Simulation summary

Q: What does DFT-PBEsol give for Bi_Ge in MnGaGe (space group P4/nmm) (1 out of 8)?
A: The density of states N(E) averaged over approximately E_F ± 0.4 eV is 0.598 states/eV per atom, the degree of spin polarisation around E_F is -39.22 %, the total magnetization of the cell is 12.58 μB and the largest atomic spin magnetic moment is 1.928 μB.

Q: What does DFT-r2SCAN give for Co_V (next to 6 N) in Zr4V2C3N3 (space group P3m1) (1 out of 6)?
A: The unit-cell parameter a is 3.218 Å, the c lattice constant is 15.31 Å, the average nearest-neighbor distance at the 6-coordinate dopant site is 2.223 Å and the relative change in volume per atom is -0.173 %.

Q: What does DFT-HSE06 give for Ge2ZnO2BrCl (space group P-1)?
A: The calculated VBM–CBM gap is 3.38 eV.

Q: What does DFT (LDA) give for Rh_Hf (q = 0) in HfRuRhIn (space group F-43m) (32-atom supercell, referenced to the pure elements) (remark: doubtful: it includes the strain energy of another functional's geometry)?
A: The defect formation enthalpy ΔH_f is 3.44 eV.

Q: What does DFT-HSE06 give for a neutral Sc vacancy in ScCrS3 (space group R-3) (30-atom cell)?
A: The mean radial displacement of the defect's first coordination shell (positive outward) is 0.093 Å and the maximum atomic displacement in the host lattice is 0.150 Å.

Task: estimate the N12 result for Ca2Mn3NiAs4 (space group P-4m2).
Answer: net magnetic moment μ 0.99 Bohr magnetons per atom

Q: What does DFT-r2SCAN give for ordered Ga0.25Al0.75P0.5Sb0.5 (space group Cm)?
A: The transverse sound velocity v_t of the polycrystalline aggregate is 3.263 km/s and the Debye temperature derived from elastic moduli is 370.7 K.

Task: estimate the DFT-r2SCAN result for a neutral Cu vacancy (5-fold site) in Sr2AgCu3Sb4 (space group P-4m2) (30-atom cell, from the pure elements).
Answer: defect formation enthalpy ΔH_f 0.25 eV